First-principles data

Q: What does HSE06 on r2SCAN geometries give for Ge on Si's site at the 30° Shockley partial in Si (space group Fd-3m) (Burgers vector 1/6⟨112⟩, line along ⟨110⟩, glide plane (111), core structure: glide set, with its core atoms paired along the line, one defect per 15.4 Å of line) (remark: the same calculation in r2SCAN missed its lab check)?
A: The binding energy to the dislocation (positive if they attract, Fermi level 0.16 eV above the valence band) is 0.06 eV and the binding energy to the dislocation (positive if they attract, Fermi level 1.11 eV above the valence band) is 0.06 eV.

Task: estimate the HSE06 on r2SCAN geometries result for Zn substituting for Ga at the As core of a 90° Shockley partial in gallium arsenide (GaAs) (space group F-43m) (Burgers vector 1/6⟨112⟩, line along ⟨110⟩, glide plane (111), core structure: glide set, with the double-period reconstruction, one defect per 16.0 Å of line) (remark: the same calculation in r2SCAN missed its lab check in Si; includes the potential of a charged line, which depends on the cell).
Answer: binding energy to the dislocation (positive if they attract, Fermi level 0.25 eV above the valence band) 0.59 eV and binding energy to the dislocation (positive if they attract, Fermi level 1.11 eV above the valence band) 0.59 eV

Task: estimate the HSE06 on r2SCAN geometries result for Al substituting for Si at an a-type threading edge dislocation (TED) in silicon carbide (SiC) (space group P63mc) (4H stacking, [0001] line with b = 1/3⟨11-20⟩, glide on (1-100), lowest-energy reconstruction found for the core, single defect per 10.1 Å length of dislocation) (remark: the same calculation in r2SCAN missed its lab check in Si; may not be converged with the cell's size; a better reconstructed core would probably bind less).
Answer: binding energy to the dislocation (positive if they attract, charge -1) 1.34 eV and binding energy to the dislocation (positive if they attract, charge 0) 2.57 eV